Calculated properties

DFT-r2SCAN predicts that hexagonal Ni<sub>4</sub>ZnAs<sub>3</sub> [P-6m2, no. 187] has an atomic volume of 13.9 A^3/atom.
r2SCAN+D3(BJ) gives orthorhombic YSeI [Pmmn, no. 59] ((001) plane strained biaxially by -2%) a lowest optical phonon frequency at Γ (imaginary shown as negative) of 41.15 cm⁻¹.